First-principles data

Nitrogen in an interstitial position in sapphire (aluminium oxide) (N_defect = 1e20 cm^-3, charge state -3, free-carrier scattering omitted) was studied in HSE06 (partly with r²SCAN force constants) + T-matrix and Boltzmann transport (remark: the same calculation in r2SCAN missed its lab check on dopants that give free carriers; the defect's scattering is probably a little low), where its mean phonon-defect scattering rate from the force-constant change alone (2 THz) equals 1.1 ns⁻¹, its mean phonon-defect scattering rate from the force-constant change alone (3 THz) equals 6.8 ns⁻¹, its mean phonon-defect scattering rate from the force-constant change alone (4 THz) equals 39 ns⁻¹, its mean phonon-defect scattering rate from the force-constant change alone (6 THz) equals 300 ns⁻¹, its mean phonon-defect scattering rate from the force-constant change alone (8 THz) equals 230 ns⁻¹ and its mean phonon-defect scattering rate from the force-constant change alone (12 THz) equals 270 ns⁻¹.
Within HSE06 (partly with r²SCAN force constants) + T-matrix and Boltzmann transport, a copper-on-boron substitution in zinc blende boron nitride (N_defect = 1e20 cm^-3, charge state -2, free-carrier scattering omitted) (remark: the same calculation in r2SCAN missed its lab check on dopants that give free carriers; the defect's scattering is probably a little low; from a small supercell, whose images affect the defect strongly) is found to have a mean phonon-defect scattering rate from the force-constant change alone (3 THz) of 0.092 ns⁻¹, a mean phonon-defect scattering rate from the force-constant change alone (4 THz) of 0.30 ns⁻¹, a mean phonon-defect scattering rate from the force-constant change alone (6 THz) of 1.7 ns⁻¹, a mean phonon-defect scattering rate from the force-constant change alone (8 THz) of 7.5 ns⁻¹, a mean phonon-defect scattering rate from the force-constant change alone (12 THz) of 160 ns⁻¹ and a mean phonon-defect scattering rate from the force-constant change alone (16 THz) of 150 ns⁻¹.
Within PBEsol (partly with r²SCAN force constants) + T-matrix and Boltzmann transport, a fluorine-on-arsenic substitution in cubic gallium(III) arsenide (uncharged, F shifted off its lattice site, akin to an interstitial next to a vacancy, 1E20 defects per cm³) (remark: the same calculation in r2SCAN missed its lab check) is found to have a mean phonon-defect scattering rate from the force-constant change alone (0.5 THz) of 0.16 ns⁻¹, a mean phonon-defect scattering rate from the force-constant change alone (1 THz) of 4.4 ns⁻¹, a mean phonon-defect scattering rate from the force-constant change alone (1.5 THz) of 94 ns⁻¹, a mean phonon-defect scattering rate from the force-constant change alone (2 THz) of 66 ns⁻¹, a mean phonon-defect scattering rate from the force-constant change alone (3 THz) of 62 ns⁻¹ and a mean phonon-defect scattering rate from the force-constant change alone (4 THz) of 87 ns⁻¹.
A tin substitutional in diamond (carbon) (neutral charge state, defect density 1×10²⁰ cm⁻³) was studied in HSE06 (partly with r²SCAN force constants) + T-matrix and Boltzmann transport (remark: the same calculation in r2SCAN missed its lab check; from a small supercell, whose images affect the defect strongly), where its mean phonon-defect scattering rate from the force-constant change alone (4 THz) equals 0.20 ns⁻¹, its mean phonon-defect scattering rate from the force-constant change alone (6 THz) equals 1.1 ns⁻¹, its mean phonon-defect scattering rate from the force-constant change alone (8 THz) equals 3.8 ns⁻¹, its mean phonon-defect scattering rate from the force-constant change alone (12 THz) equals 33 ns⁻¹, its mean phonon-defect scattering rate from the force-constant change alone (16 THz) equals 180 ns⁻¹ and its mean phonon-defect scattering rate from the force-constant change alone (24 THz) equals 100 ns⁻¹.